r2SCAN meta-GGA gives 4H-Ge [P63/mmc] (at 300 K) a frequency below which heat is carried (50%) of 59 cm-1 and a frequency below which heat is carried (90%) of 143 cm-1.
r2SCAN meta-GGA predicts that Mo3Te4 [R-3] (at 300 K) has a frequency below which heat is carried (50%) of 23 cm-1 and a frequency below which heat is carried (90%) of 46 cm-1.
r2SCAN meta-GGA predicts that Na2Tm2B2TeO10 [P21/c] (temperature: 300 K) has a frequency below which heat is carried (50%) of 61 cm-1 and a frequency below which heat is carried (90%) of 129 cm-1.
r2SCAN+rVV10 gives BaSrGaGeN [P21/m] (temperature: 300 K) a frequency below which heat is carried (50%) of 44 cm-1 and a frequency below which heat is carried (90%) of 97 cm-1.